Calculated properties

Task: estimate the rev-vdW-DF2 result for N2 adsorbed on the (0001) face of ruthenium after preadsorption of 1.9 C5H4CH3 groups per nm² (surface cell area 1.59 nm²).
Answer: q_Bader(ads) -0.34 e, change in work function due to adsorption 0.15 eV and largest harmonic frequency of the adsorbed species 2053 cm⁻¹

Q: What does rev-vdW-DF2 give for (CH3)3CNH2 adsorbed on the Ir(111) surface with 1.9 preadsorbed EtCp ligands per nm² (surface cell area 1.61 nm²)?
A: The q_Bader(ads) is 0.17 e, the change in work function due to adsorption is -0.33 eV and the largest harmonic frequency of the adsorbed species is 3321 cm⁻¹.